DFT results

Compound  Symmetry  Method  Remark  Highest zone-center phonon [cm⁻¹]
Ca2GeTe2F2  P-4m2  HSE06  without LO-TO splitting  289
Zr-Nb-Mo compound ZrNbMo  P3m1  HSE06  without LO-TO splitting  219